Computed values

CaSrSi (space group Pnma); DFT (PBE); orientationally averaged effective hole mass (harmonic average): 0.352 m_e
Ta3Nb3As2P4 (space group Pmm2, No. 25), (2,2) superlattice; DFT (PBE); mean interatomic distance between tantalum and its 6 nearest neighbouring atoms: 2.572 angstrom
ordered W0.5Mo0.5Co3 (space group P-6m2, No. 187); DFT (PBE); average volume per atom: 11.5 A^3/atom
CuI (cuprous iodide), nanosheet; PBEsol+D3(BJ)+SOC; ionization energy: 4.44 eV
BaSrTi2O6 (BST50) (space group P4mm, No. 99), (1,1) superlattice; PET-MAD-S 1.6 (machine-learned potential); average volume per atom: 12.4 A^3/atom
HfZrS2Te2 (space group Pm, No. 6); PBE+D3(BJ); ρ_calc: 6.464 g cm⁻³; nearest-neighbor distance averaged over all atoms: 2.646 angstrom; a-axis lattice constant: 6.232 angstrom; b lattice parameter: 3.745 angstrom; c-axis length: 6.483 angstrom; lattice angle β of the conventional cell: 90.01 °
YBiO2Cl2 (space group P2_1/m, No. 11), (4,4) superlattice; DFT-LDA; average volume per atom: 16.9 A^3/atom
ordered In0.5Ga0.5Te, nanosheet, 2L, θ = 0°, Te-over-hollow registry; r²SCAN+D4 (remark: doubtful); ionization energy: 5.07 eV